Simulation summary

Q: What does MS1 give for TiGe (P213)?
A: The formation energy is -0.5 eV/atom.

Q: What does MACE-MPA-0 (machine-learned potential) give for CaLa2TiP4 (P2/m)?
A: The formation energy is -1.2 eV/atom.

Q: What does GW (G0W0@PBEsol) give for a two-dimensional crystal of ScGeBiTe4 (isotropic in-plane strain of +3%)?
A: The calculated smallest direct gap is 1.204 eV.

Task: estimate the LDA result for NaLiZrF6 (P312) (on the lattice of NaLiTiF6) (remark: doubtful).
Answer: mean electron effective mass 4.61 m_e

Q: What does r²SCAN give for Pd3Cu2In2 (R-3m) (+1% equibiaxial strain in (0001), other strain components zero)?
A: The density of states within about 0.2 eV of the Fermi level is 0.345 states/eV per atom, the energy relative to the unstrained cell is 2.910 meV/atom and the mean in-plane stress, positive in tension is 2.869 GPa.

Q: What does rev-vdW-DF2 give for In5Ga3Te4Se4 (P3m1) (at p = 2 GPa)?
A: The volume is 29 Å³/atom.

Q: What does r²SCAN+rVV10 give for CoNi2Zn (P4/mmm) (remark: doubtful: it relaxed to a cell whose proportions differ from the given one's by over 8%)?
A: The calculated band gap is 0.0 eV.

Q: What does MEAM (force field) give for CoPd5 (R32) (remark: without LO-TO splitting)?
A: The highest zone-center phonon frequency is 240 cm-1.

Q: What does LDA give for MnS2 (manganese disulfide) (P63mc)?
A: The density of states within about 0.2 eV of the Fermi level is 0.690 states/eV per atom, the spin polarisation near the Fermi level is -17.80 %, the largest spin moment on one atom is 2.178 μB, the magnetocrystalline anisotropy (positive for an easy axis) is -0.092 meV/atom, the magnetocrystalline anisotropy per volume (positive for an easy axis) is -0.961 MJ/m³ and the orbital moment of the most magnetic element is -0.002 μB.
Measurements on MnS2 (Pa-3) find an ordered moment of 5 μB (for Mn, 4.2 K).

Task: estimate the GGA-PBEsol result for BaSrNH (Cm).
Answer: volume 20 Å³/atom

Task: estimate the PBE0 result for C18H8N4S2 (C2/m).
Answer: calculated smallest direct gap 2.429 eV

Q: What does rSCAN give for Bi2RuAlO6 (R-3)?
A: The net magnetic moment is 0.1 μB/atom.